{"compound": "In-Ga-O in the amorphous phase (In:Ga at. ratio 3:1)", "system": "O atom (bonded to 4 In; 2.58 Å from the defect) at an O vacancy holding one H (charge +1; as H on metal; the missing O was bonded to 3 In and 1 Ga; nearest metals In at 2.0 Å, In at 2.1 Å, Ga at 2.1 Å, In at 2.7 Å and Ga at 3.7 Å)", "method": "DFT-r2SCAN", "remark": "such values missed their lab check; a learned potential made the glass", "NQCC C_Q for ¹⁷O [MHz]": 2.22, "asymmetry η_Q of the quadrupole coupling tensor": 0.46}
{"compound": "reaction HfH(cyclo[CCHCHCHCH])CpCl* → Hf(cyclo[CCHCHCHCH])CpCl* + H* on Hf/N-terminated HfN(100)", "method": "optB88-vdW//rev-vdW-DF2", "remark": "the same calculation in rev-vdW-DF2 missed its lab check", "energy barrier for the surface reaction from the adsorbed initial state [eV]": 0.77}
{"compound": "diffusion of the F interstitial or interstitialcy along the (11-21) twin boundary in WC-type TaN", "method": "DFT-PBEsol", "remark": "not checked against measurements", "migration energy along [1-100] [eV]": 1.88, "migration energy along [11-2-6] [eV]": 2.00, "migration barrier along the easiest direction, referenced to bulk [eV]": -1.38, "migration barrier in the easiest direction minus the bulk's, plus the segregation energy [eV]": -2.70}
{"compound": "In-Ga-O in the amorphous phase (In:Ga at. ratio 1:5)", "system": "O atom (neighbours Ga at 1.79 Å (which has 4 O), Ga at 1.82 Å (4 O); 3.7 Å from the defect) at an O vacancy (charge +2; the missing O was bonded to 4 Ga; nearest metals Ga at 2.2 Å, Ga at 2.2 Å, Ga at 2.5 Å, Ga at 2.7 Å and Ga at 3.5 Å)", "method": "r2SCAN with a full core hole", "remark": "such values missed their lab check; a learned potential made the glass", "O K-edge NEXAFS onset shift referenced to the same atom without the defect [eV]": -1.29, "O K-edge absorption centroid shift relative to the same atom without the defect [eV]": -0.64}
{"compound": "InGaZnO4 quenched into the amorphous state at 3 K ps⁻¹", "system": "Zn atom (neighbours O at 1.91, 1.97 and 2.05 Å; H at 1.87 Å; nearest metal Zn at 3.12 Å; 1.87 Å from the defect) at an O vacancy holding one H (charge +1; as H on metal; the missing O was bonded to 2 In and 2 Zn; nearest metals Zn at 1.9 Å, In at 2.0 Å, Zn at 2.3 Å, In at 2.4 Å and Ga at 3.4 Å)", "method": "DFT-r2SCAN", "remark": "such values missed their lab check; a learned potential made the glass", "C_Q(⁶⁷Zn) [MHz]": -25.7, "asymmetry η_Q of the quadrupole coupling tensor": 0.42}
{"compound": "In-Ga-O in the amorphous phase (In:Ga at. ratio 2:1)", "system": "O atom (bonded to 2 In and 2 Ga at 1.91 to 2.26 Å), quenched structure 7, no defects", "method": "LAK on r2SCAN geometries", "remark": "such values missed their lab check; a learned potential made the glass", "NQCC C_Q for ¹⁷O [MHz]": -1.42}
{"compound": "wurtzite ZnO", "space_group": "P63mc", "system": "Te on O's site, in its lowest form at each charge", "method": "DD-r2SCAN", "remark": "not checked against measurements", "trap level E_t − E_v (0/+1) [eV]": 1.29, "shift per unit pressure of the (+1/0) defect level measured from the valence band edge, E_T − E_V [meV/GPa]": -6, "pressure dependence of the (+1/0) level depth below E_C, d(E_C − E_T)/dP [meV/GPa]": 22}
{"compound": "gas-phase ion-pair formation e⁻ + PMe2(NiPr2) → PMe(NiPr2)⁺ + CH3⁻ + e⁻", "method": "B2GP-PLYP-D3(BJ)//ωB97X-D3(BJ)", "remark": "not checked against measurements", "0 K thermochemical threshold energy [eV]": 8.79}
{"compound": "alpha-Ge", "system": "nearest-neighbor F_{i}–Al_{Ge} pair, at the measured lattice, charge 0, C1 but nearly Cs symmetry, atom: the defect's Al, with 1 F and 3 Ge as neighbours", "method": "DFT-r2SCAN", "remark": "the cell may be too small", "single-atom spring constant k_max along the stiffest direction with all other atoms clamped [eV/Å²]": 18.2, "middle eigenvalue of the on-site force-constant matrix with all other atoms held fixed [eV/Å²]": 12.9, "on-site IFC (softest axis, other atoms fixed) [eV/Å²]": 12.2}
{"compound": "amorphous In2O3 network", "system": "reaction In-O + NH3 → In-NH2 + H-O of one molecule with one In-O bond, at one representative 2.24 Å In–O bond, attacked In coordinated by 6 O, leaving O by 4 In at 99°, 100° and 103° to that bond", "method": "transition-state theory on r2SCAN+rVV10", "remark": "not checked against measurements; a learned potential made the glass; other bonds change too; includes the molecule's move from another atom, where it may react more easily; rough, as the saddle's unstable mode wasn't resolved; the attacked bond doesn't fully break; no tunnelling or back reaction", "common logarithm of the preexponential factor A in s⁻¹ (T = 25 °C, zero-point contribution included)": 13.7, "common logarithm of the preexponential factor A in s⁻¹ (T = 400 °C, zero-point contribution included)": 13.2, "common logarithm of the preexponential factor A in s⁻¹ (T = 900 °C, zero-point contribution included)": 13.1}
{"compound": "bilayer of a-Al2O3 on top of a-SiO2", "system": "Al atom (bonded to 4 O at 1.71 to 1.86 Å; 2.8 Å from the defect's centre; 0.7 Å into the amorphous Al2O3 from the interface) at an O vacancy (charge +2; 0.5 Å into the amorphous Al2O3 from the interface) in a stack", "method": "DFT-HSE06", "remark": "one small model of the interface; includes a wider rearrangement of the stack", "IAO partial charge on Al in the ground state [e]": 1.39}
{"compound": "the reaction 5 Ti(CH3)Cl3(g) + 21 SiH3Cl(g) → Ti5Si3(s) + 18 SiH2Cl2(g) + 11 H2(g) + 5 CH4(g)", "method": "ωB97M(2) with measured sublimation enthalpies and rev-vdW-DF2's formation energy of the solid", "remark": "the same calculation in ωB97M-V missed its lab check", "reaction enthalpy at 298 K [eV]": -7.37}
{"compound": "H_i defect in amorphous Ga-Zn oxide, cation ratio Ga:Zn = 5:1", "system": "sample #6 (174 atoms), Fermi level at the CBM, relative to ½H2", "method": "DD-PBE0", "remark": "a learned potential made the glass; not checked against measurements; includes a lasting rearrangement of the glass", "ΔE_f of OH adjacent to two trapped electrons at its lowest-energy site (q = -1) [eV]": -0.72}
{"compound": "aqueous-phase oxidation of GeH2(SiH3)-SiH3 (a model cluster for SiGe) with H2O2 at the Ge-Si bond", "system": "2 additional explicit water molecules, 1 M etchant, stepwise oxidation", "method": "LC-ωPBE-D3(BJ)/SMD//B3LYP-D4", "remark": "this method missed its lab check; the change with temperature is unreliable; ωB97M-V's barriers for Ge and SiGe are far above those from measured etch rates", "common logarithm of the transition-state theory (TST) rate per bond per second in 1 molar etchant at 80 °C": -12.1}
{"compound": "clean (110)-oriented GaAs surface", "system": "reaction PH3(g) → PH2* + H* (dissociative adsorption; PH2 goes to the Ga atom and H to the As atom) at two top atoms that face each other across a trough (bare Ga and bare As), in-plane supercell area 1.35 nm²", "method": "rev-vdW-DF2//r2SCAN+rVV10", "remark": "not checked against measurements", "E_ads before reaction (negative = bound) [eV]": -0.65, "energy change on going from the separated reactants to the product [eV]": -0.16}
{"compound": "the product complex of the gas-phase abstraction Pt(CH3)2(cod) + F → Pt(cyclo[CH2CH2CHCHCH2CHCHCH])(CH3)2 + HF", "system": "doublet; cod: 1,5-cyclooctadiene", "method": "ωB97X-D3(BJ)", "entropy relative to the separated reactants at 298 K and 1 bar [J/(mol K)]": -91.8, "Hirshfeld group charge Q of the atoms originating from the first reactant [e]": 0.24, "total spin population on the atoms of the first reactant": 1.00}
{"compound": "RuSi", "space_group": "Pm-3m", "system": "strained along the (110) plane normal, no lateral cell relaxation", "method": "DFT-r2SCAN", "remark": "past the first instability in r2SCAN", "energy relative to the unstrained structure at 9% tensile strain [meV atom⁻¹]": 104.8, "energy relative to the unstrained structure at 12% tensile strain [meV atom⁻¹]": 173.2, "energy relative to the unstrained structure at 15% tensile strain [meV atom⁻¹]": 250.6, "energy relative to the unstrained structure at 18% tensile strain [meV atom⁻¹]": 332.9, "energy relative to the unstrained structure at 21% tensile strain [meV atom⁻¹]": 417.4, "energy relative to the unstrained structure at 24% tensile strain [meV atom⁻¹]": 502.1}
{"compound": "bare Au(111)", "system": "reaction TiCl4 → TiCl3* + Cl* (dissociative adsorption), 1.16 nm² cell", "method": "RPBE//r2SCAN+rVV10", "remark": "r2SCAN+rVV10 missed its lab check on barriers", "activation barrier from the adsorbed state [eV]": 1.25, "ΔE_TS with reactants at infinite separation as reference [eV]": 1.70, "reverse barrier [eV]": 0.12, "energetic span δE, max(E_j − E_i) with state j after state i [eV]": 1.70}
{"compound": "rock-salt MgO", "system": "point defect Hg_{Mg}, total magnetization (μB): 2 for q = +2, 1 for q = +1", "method": "DFT-r2SCAN", "remark": "one charge would lose its carrier to a band; from an extrapolated curve; such values missed their lab check", "energy released on relaxing charge state +2 from the equilibrium geometry of charge state +1 to its own [eV]": 0.76, "Huang-Rhys parameter for charge state +2, from the relaxed geometry of charge state +1": 11}
{"compound": "A-La2O3", "system": "point defect Sn_{La}, μ_tot(q = +1) = 0 μB, μ_tot(q = 0) = 1 μB, q = 0 in a metastable atomic configuration", "method": "DFT-r2SCAN", "remark": "one charge is never the lowest (negative U); such energies were too low in their lab check", "E_abs for electron photoemission to the conduction band from q = 0 (vertical) [eV]": 3.42}
{"compound": "O-covered Ir(111) (0.25 ML, fcc sites, 2×2)", "system": "surface Ir atom (bonded to 9 Ir, and to Ru of the adsorbate; 1.2 Å below the adsorbate-free surface's top heavy atom; one of 2 alike) beside the adsorbed product of the step Ru(EtCp)2 → Ru(EtCp)* + EtCp*, adsorption density 0.98 nm⁻²", "method": "r2SCAN on r2SCAN+rVV10 geometries", "remark": "the product may have lower forms", "initial-state Bader charge of Ir (no core hole) [e]": -0.09, "Bader atomic charge q(Ir) in the core-hole final state, hole charge counted [e]": -0.25, "full span of initial-state Ir 4f7/2 XPS shifts within the set of like atoms (highest − lowest) [eV]": 0.15}
{"compound": "rutile TiO2", "space_group": "P42/mnm", "system": "Ir on Ti's site, charge +1, spin 1, about D2h symmetry, nucleus: O with 1 Ir at 1.97 Å and 2 Ti at 1.97 to 1.99 Å, 1.97 Å from the atom with the most spin, mean of 4 alike", "method": "DD-PBE0 on HSE06 geometries", "isotropic ¹⁷O hyperfine constant A_iso [MHz]": -2.98, "electron–nuclear dipolar coupling constant T for ¹⁷O (A∥ = A_iso + 2T) [MHz]": -7.93, "¹⁷O C_Q [MHz]": -4.81, "∫(ρ↑ − ρ↓) dV over the atom's Voronoi cell [electrons]": 0.092}
{"compound": "perovskite BaZrO3 with 1 Ga substituting for Zr and 1 H interstitial per 8 formula units", "system": "lowest-energy configuration found, zero stress, space group P1, pseudocubic axes a ≤ b ≤ c, single-domain response at 0 K and constant strain", "method": "DFT-PBEsol", "remark": "the same calculation in r2SCAN+rVV10 missed its lab check; its symmetry isn't settled", "avg. static dielectric constant κ": 48.0, "ε_a(0)": 45.4, "total (electronic + ionic) dielectric constant along b": 52.9, "static ε_r along c": 45.7}
{"compound": "hexagonal GaN", "system": "nearest-neighbor Si_{Ga}–Mn_{Ga} pair, charge +1, spin 2, about Cs symmetry, nucleus: Ga with 4 N at 1.93 to 1.95 Å, 3.23 Å from the atom with the most spin, mean of 2 alike", "method": "DFT-HSE06", "⁶⁹Ga quadrupolar coupling constant C_Q [MHz]": -2.39, "asymmetry of the EFG tensor": 0.27, "∫(ρ↑ − ρ↓) dV over the atom's Voronoi cell [electrons]": 0.012, "integrated s spin density inside the atomic PAW sphere [electrons]": 0.003, "p-projected spin magnetization within the atom's PAW sphere [electrons]": 0.005, "integrated d spin density inside the atomic PAW sphere [electrons]": 0.003}